First-principles data

Formula	Symmetry	System	Functional	Strain energy [meV per atom]	Mean in-plane stress σ_∥ (positive = tensile) [GPa]
zincblende MgSe	-	+2% (110) biaxial strain	DFT (PBEsol)	4.849	1.517
In2BaTeSe3	C2	(100)-plane biaxial strain: -3%, cell clamped out of plane	PET-OMat-S+D3(BJ) (machine-learned potential)	12.16	-2.177